Calculated properties

| compound | symmetry | case | theory | remark | result |
|---|---|---|---|---|---|
| Fe2Al | I4_1/amd, no. 141 | - | HISS | - | electronic density of states near the Fermi level (within about 0.4 eV) 0.301 states/eV per atom; spin polarization around the Fermi energy -18.26 %; highest spin magnetic moment among all atomic sites 3.024 μ_B |
| NbCo2 | P6_3/mmc, no. 194 | - | HSE06 | - | electronic density of states near the Fermi level (within about 0.4 eV) 0.485 states/eV per atom; spin polarization around the Fermi energy -8.24 %; highest spin magnetic moment among all atomic sites 2.063 μ_B |
| Co3Ag2PdSb6 | R-3, no. 148 | - | r2SCAN | - | electronic density of states near the Fermi level (within about 0.4 eV) 0.606 states/eV per atom; mixing energy relative to CoPdSb2 and CoAgSb2 in the P-3m1 structure 8.856 meV/atom |
| ScTaRuFe | F-43m, no. 216 | Nb replacing Ta (NbTa), substituted fraction x = 1/8 | r2SCAN | doubtful | electronic density of states near the Fermi level (within about 0.4 eV) 0.323 states/eV per atom |
| BaInP | P4/nmm, no. 129 | - | r2SCAN | - | electronic density of states near the Fermi level (within about 0.4 eV) 0.240 states/eV per atom |
| Sr2Rh4NiSb3 | C222, no. 21 | Pt replacing Rh (PtRh) (site 2 of 3), substituted fraction x = 1/12 | PBEsol | - | electronic density of states near the Fermi level (within about 0.4 eV) 0.800 states/eV per atom; spin polarization around the Fermi energy -8.30 %; net spin magnetic moment per cell 2.217 μ_B; highest spin magnetic moment among all atomic sites 0.477 μ_B |
| Fe5B2Si | Fmmm, no. 69 | - | HSE06 | - | electronic density of states near the Fermi level (within about 0.4 eV) 0.285 states/eV per atom; spin polarization around the Fermi energy -36.41 %; highest spin magnetic moment among all atomic sites 2.796 μ_B |
| LaRh3Ga2 | P6/mmm | Hg substituting for Ga, 8.33% Hg | r²SCAN+SOC | - | electronic density of states near the Fermi level (within about 0.4 eV) 0.499 states/eV per atom |
| Ti2CuAl | Pmmm | neutral Cu vacancy, 32-atom cell | AM05 | - | electronic density of states near the Fermi level (within about 0.4 eV) 0.967 states/eV per atom |
| Zr2MoSi2 | P4/mbm | neutral Mo vacancy, 30-atom cell | r2SCAN | - | electronic density of states near the Fermi level (within about 0.4 eV) 0.397 states/eV per atom |
| CaF2-type CoSi2 | - | Pd replacing Si (PdSi), substituted fraction x = 1/32 | r2SCAN | - | electronic density of states near the Fermi level (within about 0.4 eV) 0.374 states/eV per atom |
| Ru7IrSi8 | Fmmm, no. 69 | neutral Ru monovacancy (VRu) (site 3 of 3), simulation box of 32 atoms | HSE06 | doubtful | electronic density of states near the Fermi level (within about 0.4 eV) 0.129 states/eV per atom |
| Ca2Zn4AlGe3 | P-4m2, no. 115 | Si replacing Ge (SiGe) (5-fold site), substituted fraction x = 1/12 | HSE06 | - | electronic density of states near the Fermi level (within about 0.4 eV) 0.161 states/eV per atom |
| La2Rh3Ni | R-3m, no. 166 | Ag replacing Rh (AgRh), substituted fraction x = 1/12 | optB88-vdW | - | electronic density of states near the Fermi level (within about 0.4 eV) 0.659 states/eV per atom |
| AuGa2Se4 | P-42m, no. 111 | - | r²SCAN+rVV10 | - | electronic density of states near the Fermi level (within about 0.4 eV) 0.430 states/eV per atom |
| GeSi8C3 | Pmm2, no. 25 | neutral Si monovacancy (VSi) (site 2 of 5), simulation box of 48 atoms | AM05 | - | electronic density of states near the Fermi level (within about 0.4 eV) 0.187 states/eV per atom |
| Sc2ZnAl | P4/mmm, no. 123 | Y replacing Sc (YSc), dopant: Y, 25% | LDA | - | electronic density of states near the Fermi level (within about 0.4 eV) 0.623 states/eV per atom |
| HfMo2Ti2S5Se5 | Cm, no. 8 | - | BEEF-vdW | doubtful | electronic density of states near the Fermi level (within about 0.4 eV) 0.521 states/eV per atom; spin polarization around the Fermi energy 4.43 %; highest spin magnetic moment among all atomic sites 0.853 μ_B |
| NbMo7 | P4/mmm | - | mTASK | - | electronic density of states near the Fermi level (within about 0.4 eV) 0.461 states/eV per atom |
| BaIrO3 | C2/c | Bi substituting for Ba (10-fold site), 1 in 6 | HSE06 | - | electronic density of states near the Fermi level (within about 0.4 eV) 0.273 states/eV per atom |
| SrLaTi2O6 | Pmn2_1, no. 31 | neutral Sr-on-La antisite defect (SrLa), simulation box of 40 atoms | r2SCAN | - | electronic density of states near the Fermi level (within about 0.4 eV) 0.248 states/eV per atom |
| TiSi4TaC6 | P3m1 | - | LDA | - | electronic density of states near the Fermi level (within about 0.4 eV) 0.178 states/eV per atom |
| HfFeGe | P4/nmm, no. 129 | neutral Hf self-interstitial (Hf(i)), simulation box of 24 atoms | HSE06 | doubtful: the average over energy may be far from the value at the Fermi level itself, and can even change the other way | electronic density of states near the Fermi level (within about 0.4 eV) 0.272 states/eV per atom |
| PdAuSn4 | P4/mmm, no. 123 | Cd replacing Sn (CdSn), dopant: Cd, 25% | HISS+SOC | - | electronic density of states near the Fermi level (within about 0.4 eV) 0.292 states/eV per atom |
| MoPt3 | Pmmm, no. 47 | Ni replacing Pt (NiPt) (next to 4 Mo and 8 Pt), dopant: Ni, 8.33% | r2SCAN | - | electronic density of states near the Fermi level (within about 0.4 eV) 0.768 states/eV per atom |
| Mn2FeInN | P4/mmm, no. 123 | neutral In monovacancy (VIn), simulation box of 30 atoms | r2SCAN | - | electronic density of states near the Fermi level (within about 0.4 eV) 0.468 states/eV per atom; spin polarization around the Fermi energy -39.57 %; net spin magnetic moment per cell 54.96 μ_B; highest spin magnetic moment among all atomic sites 3.413 μ_B |
| Co2Ni2Si3Ge5 | Cm, no. 8 | neutral Ge-on-Si antisite defect (GeSi) (site 2 of 3), simulation box of 36 atoms | r²SCAN+rVV10 | - | electronic density of states near the Fermi level (within about 0.4 eV) 0.264 states/eV per atom |
| Ti6CuAl | P-6m2, no. 187 | neutral Ti self-interstitial (Ti(i)), simulation box of 24 atoms | HSEsol | - | electronic density of states near the Fermi level (within about 0.4 eV) 0.737 states/eV per atom |
| Y3Pd2Al7 | R-3m, no. 166 | Cd replacing Pd (CdPd), substituted fraction x = 1/8 | r²SCAN+SOC | - | electronic density of states near the Fermi level (within about 0.4 eV) 0.434 states/eV per atom |
| C49 HfSi2 | Cmcm | Ga substituting for Si (next to 6 Hf and 2 Si), 2.78% Ga | HSE06 | - | electronic density of states near the Fermi level (within about 0.4 eV) 0.183 states/eV per atom |
| TaW2Mo3 | P4/mmm, no. 123 | - | rev-vdW-DF2 | - | electronic density of states near the Fermi level (within about 0.4 eV) 0.508 states/eV per atom |
| W2RuAl5 | P4/mmm, no. 123 | Hg replacing Al (HgAl) (next to 8 Al and 4 W), substituted fraction x = 1/20 | r2SCAN | - | electronic density of states near the Fermi level (within about 0.4 eV) 0.546 states/eV per atom |